Relaxed structures from a DFT study of the 180° domain wall on (11-20) in wurtzite Al0.667Lu0.333N

They can include metastable forms and reference structures, such as a clean host or a free molecule. Learned potentials proposed many of the starting structures, and made any amorphous part.

The alloy with the wall at one place (Al80Lu40N120), relaxed in r2SCAN+rVV10:
240
Lattice="10.1758 0 0 0 11.4903 0 -0.0508 2.7546 24.9007" pbc="T T T"
N 0.326 4.849 0.538
N 0.404 10.588 0.628
N 2.848 3.148 0.785
Al 2.241 4.971 0.806
Al 10.029 8.807 0.779
N 2.878 8.89 0.835
Al 2.31 10.703 0.821
Lu 7.496 10.759 0.845
Lu 5.048 3.209 0.856
Al 9.802 3.155 0.897
Al 7.364 5.041 0.88
N 5.444 5.297 0.858
Al 4.776 8.801 0.911
N 7.774 3.224 1.038
N 8.137 8.782 0.961
N 5.307 10.592 1.164
Lu 0.006 0.475 2.322
N 0.423 7.935 2.318
N 2.706 0.361 2.392
N 8.069 0.571 2.423
Al 4.697 5.931 2.422
N 5.164 7.747 2.393
Al 2.291 7.919 2.393
Al 4.714 0.29 2.526
Al 2.301 2.342 2.45
N 0.409 2.615 2.546
N 8.02 5.729 2.484
Lu 10.151 5.825 2.465
N 2.703 5.906 2.531
N 5.438 2.03 2.631
Al 7.358 2.256 2.617
Lu 7.355 7.744 2.591
N 5.473 4.821 3.793
Al 7.397 4.909 4.045
N 2.904 3.111 4.117
Al 4.83 3.052 4.087
N 2.548 9.005 4.054
Lu 4.757 8.974 4.107
Al 2.258 10.976 4.1
N 5.253 11.049 4.129
Lu 7.417 10.961 4.145
N 7.994 3.104 4.239
Al 2.254 4.9 4.238
Lu 10.096 8.936 4.202
N 0.361 11.059 4.231
Al 9.923 3.156 4.274
N 7.897 8.88 4.338
N 0.373 4.931 4.435
N 7.887 5.996 5.608
N 2.905 11.936 5.611
N 5.425 2.282 5.737
Lu 4.978 5.776 5.676
N 5.504 7.818 5.739
Al 4.798 11.958 5.674
Al 2.279 2.224 5.754
Al 7.382 2.213 5.836
Al 7.425 7.867 5.824
Al 9.927 11.847 5.807
N 0.375 2.193 5.862
N 2.804 5.681 5.869
Al 9.834 5.923 5.855
Lu 2.272 7.755 5.907
N 8.043 11.92 5.932
N 0.127 7.737 6.06
N 5.443 10.959 7.124
N 0.2 10.627 7.241
Al 4.763 3.124 7.337
Al 7.364 10.89 7.339
N 8.099 2.939 7.412
N 2.825 3.097 7.444
Lu 2.367 10.771 7.394
Al 9.963 3.118 7.475
N 5.452 4.84 7.502
Al 2.1 4.918 7.479
N 0.147 5.008 7.5
Al 9.758 8.814 7.54
Lu 5.104 8.885 7.505
Lu 7.584 5.016 7.58
N 7.79 8.881 7.564
N 2.943 8.71 7.691
N 5.417 2.281 8.815
Al 7.315 2.248 8.938
Lu 4.62 6.09 9.023
Lu 9.927 11.833 8.982
N 7.648 11.851 8.951
Al 2.32 2.213 9.111
N 0.427 2.412 9.123
N 2.396 5.968 9.131
N 0.24 7.957 9.132
Lu 5.052 11.763 9.075
Al 10.099 6.064 9.174
Al 2.135 7.904 9.163
N 2.775 11.835 9.242
N 8.136 6.168 9.316
Al 7.389 7.844 9.294
N 5.494 7.973 9.361
N 7.471 3.37 10.486
Lu 5.226 3.228 10.698
N 9.899 10.57 10.697
N 2.499 3.183 10.814
Al 0.534 3.272 10.817
Al 8.211 5.081 10.829
Al 0.348 8.827 10.848
N 2.31 8.877 10.821
Lu 7.728 10.64 10.758
Al 2.995 10.719 10.822
N -0.01 5.077 10.862
Al 2.716 5.1 10.895
N 4.596 5.213 10.9
N 7.394 8.563 11.021
Al 5.472 8.811 11.009
N 5.005 10.64 11.003
N 2.456 11.796 12.265
N 4.828 1.954 12.416
Al 2.914 2.143 12.393
N -0.014 2.428 12.437
Lu 7.995 2.398 12.369
N 10.019 7.832 12.448
Al 2.839 7.923 12.411
Lu 0.319 11.734 12.375
N 7.396 11.865 12.433
N 7.692 5.823 12.514
Al 0.389 5.995 12.516
N 2.306 6.019 12.529
Al 8.137 7.713 12.469
N 4.703 8.133 12.548
Al 5.5 11.715 12.494
Lu 5.482 6.12 12.562
N 7.37 8.575 13.949
N 2.235 8.81 13.933
N 2.446 3.106 14.054
Al 0.465 3.241 14.117
Al 2.863 5.003 14.13
N 10.04 5.07 14.14
Al 0.384 8.763 14.066
Al 5.515 8.802 14.092
N 9.972 10.546 14.087
Lu 3.022 10.802 14.077
Lu 5.319 3.092 14.194
Al 8.119 4.971 14.194
Lu 7.785 10.7 14.154
N 5.283 10.784 14.229
N 7.472 3.206 14.295
N 4.72 5.129 14.298
N 5.091 7.771 15.623
N 9.924 2.482 15.739
Lu 2.831 7.747 15.692
N 2.305 11.959 15.739
Al 2.905 2.237 15.781
N 2.26 5.71 15.776
N 7.395 5.738 15.797
Al 0.404 5.9 15.783
Al 5.487 5.898 15.808
N 0.046 7.799 15.761
Lu 8.015 7.791 15.828
Lu 0.175 11.813 15.768
Al 8.035 2.324 15.863
Al 5.588 11.824 15.899
N 4.843 2.087 16.012
N 7.574 11.897 16.013
N 2.253 3.252 17.215
Al 0.377 3.306 17.328
N 4.917 10.864 17.334
Al 5.507 3.186 17.441
Al 2.926 4.991 17.393
N 4.865 5.014 17.414
Al 8.01 4.994 17.43
N 9.925 5.115 17.409
N 7.446 3.179 17.473
Al 0.398 8.684 17.493
Lu 5.436 8.809 17.452
N 10.062 10.518 17.483
Lu 2.768 10.746 17.474
Al 8.127 10.777 17.511
N 2.293 8.638 17.573
N 7.587 8.945 17.693
Al 8.153 2.295 19.009
N 4.918 2.408 19.011
N 10.1 2.42 18.984
Al 5.419 5.903 19.038
N 7.388 5.937 19.004
N 4.693 7.609 19.026
N 7.78 11.907 18.986
Lu 2.768 2.303 19.086
N 2.29 5.83 19.102
Al 0.38 5.907 19.051
Al 2.832 7.711 19.102
Al 8.094 7.767 19.148
N 10.014 7.775 19.13
Lu 5.476 11.851 19.133
Lu 0.257 11.745 19.22
N 2.444 11.697 19.354
Al 8.047 5.007 20.585
N 9.923 4.973 20.575
N 2.351 8.819 20.632
N 7.689 3.109 20.672
Al 0.303 3.164 20.724
N 4.795 5.233 20.733
Al 0.411 8.768 20.741
Lu 7.951 10.62 20.715
Al 2.873 5.002 20.794
N 7.505 8.512 20.766
Lu 5.347 8.609 20.79
Al 2.907 10.681 20.847
Lu 5.509 3.181 20.873
N 4.831 10.675 20.884
N 2.213 3.201 20.971
N 10.062 10.58 20.984
N 7.485 5.923 22.18
Al 5.476 5.967 22.34
N 7.244 11.848 22.271
N 4.59 13.304 22.261
Al 8.051 13.557 22.277
Al 8.062 7.749 22.377
N 10.044 7.945 22.395
Al 5.364 11.633 22.399
Al 2.754 13.49 22.352
N 10.01 13.53 22.351
N 2.325 5.706 22.474
Lu 0.191 5.799 22.531
Lu 2.769 7.802 22.517
Al 0.419 11.585 22.487
N 2.307 11.596 22.485
N 4.9 7.712 22.676
N 7.202 2.792 23.763
N 4.966 4.931 23.837
Al 0.418 2.923 24.002
Al 2.933 4.892 24.02
N 7.423 8.511 24.001
Al 0.37 8.843 24.015
Lu 7.84 10.635 23.981
N 10.039 10.652 24.021
Lu 4.999 2.797 24.08
N 2.475 2.986 24.065
Lu 7.664 4.828 24.05
Al 5.478 8.783 24.076
Al 2.915 10.701 24.076
N 4.962 10.678 24.055
N 2.301 8.95 24.266
N 9.878 4.633 24.368

The alloy with the wall at one place (Al80Lu40N120), relaxed in r2SCAN+rVV10:
240
Lattice="10.1758 0 0 0 11.4903 0 -0.0508 2.7546 24.9007" pbc="T T T"
N 0.324 4.849 0.543
N 0.401 10.591 0.635
N 2.846 3.15 0.792
Al 2.239 4.972 0.812
Al 10.027 8.809 0.785
N 2.877 8.894 0.841
Al 2.307 10.706 0.828
Lu 5.046 3.208 0.867
Al 9.799 3.155 0.902
Al 7.36 5.04 0.883
N 5.439 5.296 0.863
Al 4.774 8.804 0.918
Lu 7.494 10.762 0.854
N 7.768 3.222 1.042
N 8.135 8.784 0.966
N 5.304 10.595 1.176
Lu 0.004 0.474 2.334
N 0.425 7.934 2.318
N 2.705 0.363 2.398
N 8.069 0.572 2.432
Al 4.694 5.931 2.429
N 5.16 7.747 2.4
Al 2.293 7.92 2.398
Al 4.714 0.292 2.54
Al 2.3 2.343 2.458
N 0.407 2.613 2.547
N 8.018 5.726 2.482
Lu 10.148 5.825 2.469
N 2.701 5.907 2.535
N 5.435 2.032 2.646
Al 7.355 2.255 2.624
Lu 7.352 7.741 2.592
N 5.471 4.824 3.804
Al 7.396 4.91 4.044
N 2.904 3.113 4.123
Al 4.828 3.055 4.104
N 2.551 9.011 4.056
Lu 4.76 8.978 4.114
Al 2.256 10.98 4.103
N 5.258 11.05 4.144
N 7.989 3.102 4.241
Al 2.249 4.899 4.241
Lu 10.098 8.935 4.198
Lu 7.42 10.956 4.153
N 0.358 11.06 4.246
Al 9.92 3.153 4.273
N 7.9 8.878 4.332
N 0.371 4.925 4.434
N 7.904 6.007 5.59
N 2.91 11.939 5.609
Lu 4.958 5.795 5.678
Al 4.802 11.953 5.692
Al 2.286 2.229 5.764
Al 7.371 2.2 5.835
N 5.418 2.281 5.76
N 5.504 7.833 5.755
Al 7.427 7.873 5.822
Al 9.909 11.849 5.824
N 0.379 2.19 5.853
N 2.792 5.685 5.866
Al 9.856 5.923 5.857
Lu 2.289 7.762 5.912
N 8.028 11.911 5.945
N 0.148 7.736 6.045
N 5.443 10.968 7.165
N 0.173 10.627 7.256
N 8.088 2.924 7.391
Al 4.792 3.129 7.376
Al 9.949 3.104 7.446
Lu 2.328 10.765 7.36
Al 7.374 10.89 7.376
N 2.835 3.096 7.463
Al 2.151 4.935 7.507
N 5.44 4.867 7.494
N 0.155 5.011 7.522
Lu 7.578 4.994 7.517
Al 9.785 8.797 7.52
Lu 5.109 8.888 7.537
N 7.817 8.869 7.536
N 2.946 8.72 7.703
N 5.52 2.31 8.871
Al 7.399 2.217 8.969
N 7.718 11.796 9.007
Al 2.215 2.261 9.118
N 0.356 2.386 9.099
N 2.589 5.936 9.141
N 0.282 7.891 9.119
Lu 9.952 11.748 9.073
Lu 4.892 11.811 9.067
Lu 4.807 6.047 9.153
Al 9.941 6.047 9.176
Al 2.184 7.852 9.182
N 2.66 11.877 9.194
N 8.033 6.141 9.29
Al 7.457 7.907 9.268
N 5.598 8.049 9.438
N 8.029 3.303 10.443
Al 9.94 3.307 10.647
Lu 4.85 3.121 10.718
N 0.466 10.47 10.673
Al 2.362 10.695 10.712
N 2.658 3.219 10.75
N 0.23 5.136 10.808
Al 2.124 5.062 10.807
N 5.613 5.058 10.831
Al 7.471 5.108 10.767
N 8.12 8.645 10.844
N 2.83 8.744 10.784
Al 9.969 8.715 10.798
Lu 7.311 10.63 10.792
Al 4.736 8.87 10.885
N 5.116 10.699 10.936
N 5.509 1.921 12.334
Al 2.176 2.302 12.336
Al 2.18 7.77 12.328
N 8.186 11.731 12.317
N 2.689 11.889 12.287
Lu 7.734 2.274 12.357
N 0.202 2.463 12.38
N 2.716 5.934 12.412
Al 9.846 5.996 12.439
N 0.268 7.779 12.401
Al 7.417 7.825 12.371
N 5.488 8.141 12.401
Lu 0.146 11.688 12.395
Al 4.783 11.745 12.411
N 7.874 5.938 12.493
Lu 4.936 6.098 12.539
N 2.331 8.726 13.913
N 7.502 8.71 14.012
N 2.39 3.112 14.076
Al 0.377 3.286 14.14
N 9.969 5.087 14.139
Al 0.417 8.722 14.095
Al 5.581 8.882 14.088
Lu 7.848 10.777 14.142
Lu 5.293 3.047 14.176
Al 2.838 4.967 14.151
Al 8.037 4.983 14.221
N 10.14 10.527 14.184
Lu 2.823 10.779 14.16
N 5.149 10.831 14.163
N 7.458 3.212 14.309
N 4.71 5.066 14.38
N 5.121 7.783 15.573
Lu 2.869 7.723 15.696
Al 2.881 2.255 15.807
N 9.894 2.511 15.754
N 2.232 5.706 15.766
N 7.385 5.761 15.818
Al 0.38 5.906 15.777
Al 5.498 5.899 15.819
N 0.057 7.796 15.773
Lu 8.035 7.815 15.841
Lu 0.158 11.844 15.842
N 2.274 11.991 15.841
Al 8.008 2.346 15.879
Al 5.539 11.827 15.873
N 4.816 2.09 16.019
N 7.546 11.917 16.017
N 2.236 3.277 17.23
Al 0.361 3.327 17.342
N 4.915 10.858 17.326
Al 5.486 3.199 17.443
Al 2.913 5.006 17.401
N 4.851 5.035 17.429
Al 7.998 5.008 17.445
N 9.911 5.131 17.416
Lu 5.433 8.804 17.436
N 7.424 3.196 17.488
Al 0.401 8.688 17.502
N 10.036 10.514 17.521
Lu 2.769 10.742 17.52
Al 8.101 10.783 17.523
N 2.292 8.637 17.566
N 7.574 8.951 17.708
Al 8.137 2.305 19.018
N 4.903 2.415 19.015
N 10.086 2.427 18.989
Al 5.411 5.915 19.05
N 7.38 5.948 19.017
N 4.686 7.622 19.023
N 7.762 11.919 18.994
Lu 2.754 2.309 19.091
N 2.28 5.843 19.109
Al 0.37 5.918 19.059
Al 2.825 7.72 19.107
N 10.008 7.783 19.137
Lu 5.468 11.859 19.128
Al 8.086 7.776 19.159
Lu 0.246 11.752 19.242
N 2.434 11.707 19.381
Al 8.039 5.014 20.595
N 9.915 4.979 20.582
N 2.346 8.829 20.636
N 7.678 3.117 20.682
Al 0.295 3.171 20.732
N 4.786 5.244 20.741
Al 0.403 8.775 20.749
Lu 7.938 10.627 20.721
Al 2.865 5.011 20.801
N 7.499 8.519 20.776
Lu 5.341 8.617 20.791
Lu 5.497 3.188 20.877
Al 2.906 10.689 20.864
N 4.83 10.685 20.887
N 2.207 3.209 20.977
N 10.049 10.585 20.998
N 7.479 5.93 22.188
Al 5.47 5.975 22.349
N 7.24 11.854 22.281
N 4.585 13.311 22.268
Al 8.044 13.562 22.286
Al 8.056 7.755 22.385
N 10.04 7.95 22.401
Al 5.361 11.641 22.406
Al 2.749 13.496 22.36
N 10.004 13.535 22.357
N 2.32 5.712 22.481
Lu 0.186 5.805 22.538
Lu 2.764 7.808 22.521
Al 0.414 11.59 22.497
N 2.302 11.601 22.496
N 4.895 7.72 22.679
N 7.196 2.795 23.773
N 4.962 4.936 23.844
Al 0.414 2.928 24.01
Al 2.93 4.896 24.027
N 7.418 8.514 24.007
Al 0.368 8.846 24.022
Lu 7.838 10.638 23.987
N 10.036 10.655 24.029
Lu 4.995 2.801 24.089
N 2.471 2.991 24.071
Lu 7.66 4.831 24.056
Al 5.473 8.787 24.083
Al 2.912 10.704 24.085
N 4.958 10.683 24.061
N 2.298 8.953 24.272
N 9.873 4.636 24.371

The alloy with the wall at one place (Al80Lu40N120), relaxed in r2SCAN+rVV10:
240
Lattice="10.1758 0 0 0 11.4903 0 -0.0508 2.7546 24.9007" pbc="T T T"
N 0.322 4.85 0.544
N 0.401 10.59 0.636
N 2.845 3.149 0.793
Al 2.238 4.973 0.813
Al 10.025 8.809 0.78
N 2.876 8.894 0.84
Al 2.307 10.706 0.828
Lu 5.045 3.207 0.869
Al 9.797 3.156 0.904
Al 7.358 5.04 0.887
N 5.436 5.296 0.868
Al 4.772 8.804 0.919
Lu 7.491 10.759 0.857
N 7.766 3.222 1.046
N 8.133 8.782 0.96
N 5.302 10.596 1.178
Lu 0 0.475 2.331
N 0.422 7.934 2.316
N 2.703 0.363 2.399
N 8.065 0.572 2.434
Al 4.692 5.931 2.434
N 5.158 7.748 2.402
Al 2.291 7.92 2.397
Al 4.713 0.293 2.544
Al 2.297 2.343 2.459
N 0.405 2.613 2.55
N 8.016 5.726 2.487
Lu 10.147 5.824 2.471
N 2.699 5.907 2.538
Al 7.352 2.255 2.627
Lu 7.351 7.741 2.589
N 5.432 2.034 2.651
N 5.467 4.827 3.812
Al 7.392 4.911 4.049
N 2.899 3.111 4.126
Al 4.823 3.057 4.109
N 2.55 9.012 4.055
Lu 4.76 8.978 4.118
Al 2.252 10.98 4.102
N 7.984 3.101 4.247
Al 2.247 4.897 4.243
Lu 10.096 8.934 4.197
Lu 7.42 10.957 4.158
N 0.353 11.061 4.244
N 5.258 11.052 4.151
Al 9.916 3.151 4.276
N 7.897 8.877 4.332
N 0.369 4.922 4.437
N 7.9 6.006 5.594
N 2.906 11.939 5.609
Lu 4.958 5.797 5.69
Al 4.798 11.956 5.697
Al 2.279 2.228 5.768
Al 7.365 2.201 5.84
N 5.411 2.286 5.771
N 5.503 7.837 5.764
Al 7.426 7.873 5.824
Al 9.907 11.846 5.823
N 0.371 2.188 5.859
N 2.793 5.681 5.867
Al 9.853 5.919 5.86
Lu 2.289 7.757 5.908
N 0.147 7.731 6.042
N 8.024 11.911 5.953
N 0.175 10.618 7.247
N 5.436 10.975 7.177
N 8.077 2.923 7.399
Al 4.779 3.135 7.387
Lu 2.33 10.755 7.354
Al 7.366 10.894 7.385
N 2.822 3.093 7.469
Al 9.939 3.103 7.453
Al 2.152 4.932 7.508
N 5.431 4.874 7.516
N 0.15 5.007 7.523
Lu 7.57 4.993 7.521
Al 9.788 8.791 7.517
Lu 5.118 8.892 7.55
N 7.82 8.867 7.541
N 2.957 8.71 7.697
N 5.501 2.327 8.892
Al 7.381 2.222 8.976
N 7.707 11.799 9.025
Al 2.191 2.258 9.128
N 0.328 2.38 9.11
N 2.604 5.927 9.138
N 0.296 7.877 9.111
Lu 9.946 11.742 9.057
Lu 4.873 11.825 9.079
Al 9.931 6.036 9.176
Lu 4.821 6.072 9.175
Al 2.197 7.839 9.174
N 2.645 11.875 9.181
N 8.021 6.127 9.298
Al 7.478 7.899 9.28
N 5.623 8.077 9.466
N 7.99 3.297 10.463
Lu 4.816 3.166 10.723
Al 9.905 3.296 10.669
N 0.459 10.473 10.659
Al 2.35 10.704 10.706
N 2.623 3.206 10.754
Al 2.105 5.048 10.784
N 0.216 5.124 10.796
Al 7.464 5.122 10.802
N 8.167 8.623 10.844
N 2.853 8.727 10.765
Al 10.007 8.706 10.788
Lu 7.29 10.58 10.775
N 5.589 5.117 10.897
Al 4.766 8.883 10.916
N 5.092 10.712 10.947
N 5.453 1.914 12.324
Lu 7.605 2.197 12.316
Al 2.22 7.795 12.339
N 2.659 11.905 12.256
Al 2.13 2.314 12.38
N 0.147 2.446 12.414
N 2.66 5.905 12.407
N 0.351 7.789 12.418
Al 7.509 7.833 12.422
N 8.097 11.642 12.384
Lu 0.047 11.67 12.382
Al 4.668 11.754 12.407
N 7.951 5.937 12.507
Al 9.887 5.976 12.456
N 5.65 8.229 12.468
Lu 4.845 6.182 12.576
N 3.002 8.683 13.763
N 2.743 3.109 13.999
Al 2.149 4.909 14.007
N 8.141 8.66 13.968
Al 10.029 8.707 14.017
Al 4.859 8.877 14.016
Lu 4.991 3.081 14.085
Al 9.787 3.288 14.107
N 0.211 5.06 14.063
Al 7.38 5.055 14.15
N 0.357 10.482 14.115
Lu 7.394 10.67 14.082
Lu 2.58 10.784 14.118
N 7.799 3.227 14.217
N 5.486 5.107 14.241
N 5.086 10.859 14.169
N 5.079 7.792 15.573
N 2.305 5.686 15.734
Lu 2.726 7.734 15.684
Al 2.846 2.277 15.782
N 9.858 2.469 15.807
Al 0.397 5.881 15.797
N 0.134 7.783 15.777
Lu 0.081 11.801 15.778
Al 7.974 2.311 15.897
N 7.463 5.811 15.89
Al 5.544 5.964 15.862
Lu 8.067 7.825 15.907
Al 5.453 11.864 15.871
N 7.525 11.869 15.94
N 2.221 12.036 15.856
N 4.843 2.139 15.996
N 2.238 3.289 17.222
Al 0.369 3.303 17.342
N 4.894 10.891 17.33
Al 5.484 3.215 17.432
Al 2.931 5.009 17.384
N 4.862 5.047 17.41
N 9.941 5.111 17.427
Lu 5.384 8.823 17.424
N 7.414 3.197 17.479
Al 8.031 5.003 17.462
Al 0.418 8.697 17.518
N 9.996 10.499 17.484
Lu 2.756 10.778 17.499
Al 8.066 10.776 17.505
N 2.301 8.667 17.592
N 7.525 8.967 17.746
Al 8.136 2.308 19.016
N 4.893 2.43 19.003
N 10.085 2.425 19
Al 5.418 5.918 19.049
N 7.388 5.941 19.03
N 4.692 7.624 19.026
N 7.749 11.931 18.964
Lu 2.744 2.314 19.082
N 2.29 5.849 19.104
Al 0.382 5.916 19.065
Al 2.832 7.726 19.116
N 10.001 7.783 19.135
Lu 5.456 11.873 19.133
Al 8.073 7.777 19.173
Lu 0.235 11.746 19.207
N 2.421 11.711 19.377
Al 8.042 5.013 20.605
N 9.919 4.979 20.587
N 2.341 8.828 20.644
N 7.673 3.117 20.68
Al 0.298 3.169 20.736
N 4.789 5.249 20.741
Lu 7.933 10.629 20.697
Al 2.868 5.014 20.799
N 7.5 8.521 20.792
Lu 5.343 8.619 20.794
Al 0.399 8.778 20.752
Lu 5.49 3.192 20.871
Al 2.898 10.69 20.857
N 4.823 10.685 20.883
N 2.21 3.211 20.974
N 10.045 10.593 20.98
N 7.482 5.929 22.198
N 7.238 11.851 22.263
N 4.586 13.311 22.264
Al 8.041 13.56 22.282
Al 5.472 5.976 22.352
Al 8.057 7.756 22.395
N 10.039 7.953 22.404
Al 5.359 11.639 22.4
Al 2.749 13.497 22.356
N 10.002 13.537 22.358
N 2.321 5.713 22.482
Lu 0.187 5.806 22.544
Lu 2.765 7.809 22.526
Al 0.411 11.592 22.486
N 2.299 11.602 22.492
N 4.897 7.72 22.683
N 7.197 2.788 23.775
N 4.962 4.933 23.845
Al 0.413 2.926 24.01
Al 2.93 4.895 24.027
N 7.418 8.517 24.015
Al 0.368 8.849 24.023
Lu 7.837 10.64 23.977
N 10.036 10.657 24.021
Lu 4.994 2.798 24.088
N 2.471 2.989 24.07
Lu 7.659 4.825 24.062
Al 5.473 8.788 24.087
Al 2.91 10.707 24.082
N 4.959 10.685 24.06
N 2.297 8.955 24.275
N 9.873 4.635 24.375
